PBEsol gives D022 niobium trialuminide (-1% axial strain in the [100] direction) a lowest zone-center optical phonon frequency (negative if imaginary) of 174.4 cm^-1.

LDA predicts that the Ta-Nb-Au compound TaNbAu2 in P4/mmm has a lowest zone-center optical phonon frequency (negative if imaginary) of 94.74 cm^-1.

PBEsol gives Hf4Si3Ge in Pmm2 a lowest zone-center optical phonon frequency (negative if imaginary) of 72.31 cm^-1.

HSE06 predicts that KCdSbCl6 in P312 (-1% biaxial strain in the (0001) plane) has a lowest zone-center optical phonon frequency (negative if imaginary) of 29.97 cm^-1.